Calculated properties

gas-phase electron–C$_{2}$F$_{3}$I collision process yielding the CF$_{2}$CI⁺ fragment ion, a neutral F atom and 2 free electrons, parent molecule: trifluoroiodoethylene / r²SCAN-D4//ωB97X-D3(BJ) / 0 K thermochemical threshold energy: 13.66 eV
gas-phase dissociative electron attachment e⁻ + HfEtCl3 → HfCl3⁻ + C2H5 / r²SCAN-D4//ωB97X-D3(BJ) (remark: not checked against measurements) / 0 K thermochemical threshold energy: 1.87 eV
gas-phase ion-pair dissociation e⁻ + AsF$_{2}$Br → AsFBr⁺ + F⁻ + e⁻ / B2GP-PLYP-D3(BJ)//ωB97X-D3(BJ) (remark: not checked against measurements) / 0 K thermochemical threshold energy: 9.93 eV
gas-phase ion-pair dissociation e⁻ + SiBrI$_{3}$ → SiBrI$_{2}$⁺ + I⁻ + e⁻ / B2GP-PLYP-D3(BJ)//ωB97X-D3(BJ) (remark: not checked against measurements) / 0 K thermochemical threshold energy: 7.22 eV
gas-phase dissociative electron attachment e⁻ + LaH(NHMe)2 → LaH(NHMe) + NHMe⁻ / ωB97M-V//ωB97X-D3(BJ) (remark: not checked against measurements) / 0 K thermochemical threshold energy: 3.46 eV
the gas-phase dissociative electron attachment e⁻ + AlMe2(SMe) → AlMe2⁻ + SMe / r²SCAN-D4//ωB97X-D3(BJ) (remark: not checked against measurements) / 0 K thermochemical threshold energy: 3.06 eV
F⁻ + TiF$_{3}$·THF channel in gas-phase DEA to the adduct TiF$_{4}$·THF, thf: tetrahydrofuran / r²SCAN-D4//ωB97X-D3(BJ) (remark: not checked against measurements) / 0 K thermochemical threshold energy: 2.58 eV
the gas-phase dissociative ionization e⁻ + GeF3(OH) → GeF2(OH) + F⁺ + 2 e⁻ / PBE0-D3(BJ)//ωB97X-D3(BJ) (remark: not checked against measurements) / 0 K thermochemical threshold energy: 22.58 eV
gas-phase electron-impact dissociative ionization Co(SiH$_{3}$) + e⁻ → Co⁺ + SiH$_{3}$ + 2e⁻ / CCSD(T)//ωB97X-D3(BJ) (remark: not checked against measurements) / 0 K thermochemical threshold energy: 9.97 eV
gas-phase ion-pair formation e⁻ + C5Me5 → C10H14⁺ (SMILES C=C1C(C)=C(C)C(C)=C1C) + H⁻ + e⁻, parent molecule: pentamethylcyclopentadienyl radical / r²SCAN-D4//ωB97X-D3(BJ) (remark: not checked against measurements) / 0 K thermochemical threshold energy: 8.43 eV
gas-phase ion-pair dissociation e⁻ + MoO$_{2}$I$_{2}$ → MoO$_{2}$I⁺ + I⁻ + e⁻ / CCSD(T)//ωB97X-D3(BJ) (remark: not checked against measurements; some of this molecule's thresholds have a large triples correction) / 0 K thermochemical threshold energy: 8.84 eV
gas-phase dissociative electron attachment e⁻ + ZnEt(NMe2) → ZnEt + NMe2⁻ / PBE0-D3(BJ)//ωB97X-D3(BJ) (remark: not checked against measurements) / 0 K thermochemical threshold energy: 2.34 eV
gas-phase dissociative electron attachment e⁻ + HfF2(NMe2) → HfF(NMe2)⁻ + F / ωB97M-V//ωB97X-D3(BJ) (remark: not checked against measurements) / 0 K thermochemical threshold energy: 6.37 eV
NH$_{2}$⁺ + Al + 2e⁻ fragmentation channel of gas-phase Al(NH$_{2}$) under electron ionization / B2GP-PLYP-D3(BJ)//ωB97X-D3(BJ) (remark: not checked against measurements) / 0 K thermochemical threshold energy: 15.41 eV
the gas-phase ion-pair formation e⁻ + AlMe2(OSiH3) → AlMe2⁺ + SiH3O⁻ + e⁻ / CCSD(T)//ωB97X-D3(BJ) (remark: not checked against measurements) / 0 K thermochemical threshold energy: 8.91 eV
gas-phase dissociative ionization e⁻ + Ru(allyl)Cl(CO)3 → RuCl(CO)3 + allyl⁺ + 2 e⁻ / PBE0-D3(BJ)//ωB97X-D3(BJ) (remark: not checked against measurements) / 0 K thermochemical threshold energy: 10.67 eV